First-principles data

We ran PBEsol on the (001) face of pseudobrookite-type Ti3O5 (film 5.0 angstroms in thickness) and found that its CBM depth below vacuum is 4.0 eV.

When the (11-20) face of Li2TaNbO6 (R-3) (film 10.3 angstroms in thickness) is calculated with LDA (remark: doubtful: it includes the strain energy of another functional's geometry), the surface formation energy is 1.3 J/m2.